DFT results

We ran r2SCAN+rVV10 on a free-standing (10-10) film of 6 cation layers cut from wurtzite (P63mc) GaN (bare) (remark: not checked against measurements) and found that its mean bond length of N bound to 3 cations (at the surface) is 1.86 Å, its mean Bader charge of N bound to 3 cations (at the surface) is -1.54 e, its mean bond length of N bound to 4 cations (at the surface) is 1.94 Å and its mean Bader charge of N bound to 4 cations (at the surface) is -1.59 e.
We ran r2SCAN+rVV10 on a free-standing wurtzite (P6_3mc) AlN(0001) slab with 6 cation layers (3 each of Cl⁻ and H⁺ adsorbed on the positive and negative surfaces, respectively, per 2×2 cell of 33 Å²) (remark: not checked against measurements) and found that its mean bond length of N bound to 3 cations (at the polarization's negative face) is 1.81 Å, its mean Bader charge of N bound to 3 cations (at the polarization's negative face) is -2.36 e, its mean bond length of NH bound to 3 cations (at the polarization's negative face) is 1.90 Å and its mean Bader charge of NH bound to 3 cations (at the polarization's negative face) is -1.63 e.